Calculated properties

1. amorphous InGaZnO$_4$ with a low mass density of 4.75 g cm⁻³, O atom (neighbours Ga at 1.92 Å (which has 5 O), In at 2.08 Å (4 O), In at 2.10 Å (4 O); 2.61 Å from the defect) at interstitial H (charge -1; as H on metal; nearest metals Zn at 1.6 Å, In at 2.1 Å, Zn at 2.1 Å, Ga at 3.0 Å and In at 3.2 Å): LAK on r²SCAN geometries (remark: such values missed their lab check; a learned potential made the glass; usually not the lowest form at this charge) ¹⁷O quadrupolar coupling constant C_Q 4.80 MHz, asymmetry η$_Q$ of the quadrupole coupling tensor 0.10